a-InGaO (In:Ga = 1:5), Ga atom (bonded to 4 O; 3.34 Å from the defect) at an O vacancy (charge 0; the missing O was bonded to 1 In and 2 Ga; nearest metals Ga at 1.3 Å, Ga at 1.4 Å, In at 2.6 Å, Ga at 3.3 Å and In at 3.7 Å)
functional: LAK on r2SCAN geometries
remark: such values missed their lab check; a learned potential made the glass
⁷¹Ga quadrupolar coupling constant C_Q: -17.2 MHz